{"formula": "hexagonal Co₂Fe₃Y", "sg": "P6/mmm, #191", "xc": "r2SCAN", "mass density [g/cc]": 7.14, "decomposition energy ΔE_d (compound minus competing phases) [meV/atom]": 70, "atomisation energy per atom [eV atom⁻¹]": 4.68, "density of states at the Fermi level [per eV per atom]": 0.57}
{"formula": "orthorhombic GaMnFe₂", "sg": "Cmcm, #63", "xc": "r2SCAN", "formation energy from the elements [eV atom⁻¹]": -0.11}
{"formula": "NaAgPb2F11", "sg": "P-1", "xc": "r2SCAN", "total magnetic moment per atom [μ_B/atom]": 0.00}
{"formula": "trigonal Cu₂YKAs₂", "sg": "P3̄m1, #164", "xc": "r2SCAN", "formation energy from the elements [eV atom⁻¹]": -0.81}